Calculated properties

* A15 Nb3Ge (space group Pm-3n), Ir substituting for Ge, 12.5% Ir: DFT-r2SCAN mean density of states in a window of roughly ±0.4 eV centred on E$_F$ 0.909 states/eV per atom